DFT (PBEsol) predicts that cubic BaCaRuGaO6 (space group F-43m) (remark: not the ground state) has a largest local spin magnetic moment μ_spin of 1.551 Bohr magnetons.

hybrid DFT (HSE06) predicts that cubic CuAl2O4 (copper aluminum oxide) (space group Fd-3m) (-1% [001] uniaxial strain) has a largest local spin magnetic moment μ_spin of 0.817 Bohr magnetons.

MS2 gives rhombohedral TlAgMnSnBr6 (space group R3) a largest local spin magnetic moment μ_spin of 4.368 Bohr magnetons.

DFT (PBEsol) predicts that rhombohedral Mn3Cu3Se8 (manganese copper selenide) (space group R-3m) (↑↑↓ spin order) has a largest local spin magnetic moment μ_spin of 2.665 Bohr magnetons, a relative total energy (ferromagnetic start = 0) of 29.71 meV per Mn atom, a density of states within about 0.4 eV of the Fermi energy of 0.592 states/eV per atom and a degree of spin polarisation around E_F of -4.53 %.

hybrid DFT (HSE06) gives monoclinic CrZrN2 (chromium zirconium nitride) (space group C2/m) (120° spin-spiral state) a largest local spin magnetic moment μ_spin of 2.592 Bohr magnetons.

HISS predicts that monoclinic OsS2Br12 (space group C2/m) (under 0.5 GPa) has a largest local spin magnetic moment μ_spin of 1.488 Bohr magnetons.

hybrid DFT (HSE06) predicts that trigonal KNiGaF6 (potassium nickel gallium fluoride) (space group P312) has a largest local spin magnetic moment μ_spin of 1.790 Bohr magnetons and a median of the energy distribution of optical transitions of 18.77 eV.

HSEsol gives tetragonal La2MnZnAs2S2 (space group P-4m2) ((100) in-plane biaxial strain of +1%) a largest local spin magnetic moment μ_spin of 4.237 Bohr magnetons.